We ran r2SCAN+rVV10 on a-Ga2O3-MgO (molar ratio 83.5:16.5) (remark: a learned potential made the glass; this method failed its lab check; its conductivities tend to be low) and found that its vibrational thermal conductivity at 100 K in the Allen–Feldman model is 0.491 W/(m·K), its vibrational thermal conductivity at 150 K in the Allen–Feldman model is 0.664 W/(m·K), its vibrational thermal conductivity at 200 K in the Allen–Feldman model is 0.778 W/(m·K), its vibrational thermal conductivity at 250 K in the Allen–Feldman model is 0.856 W/(m·K), its vibrational thermal conductivity at 400 K in the Allen–Feldman model is 0.978 W/(m·K) and its vibrational thermal conductivity at 500 K in the Allen–Feldman model is 1.02 W/(m·K).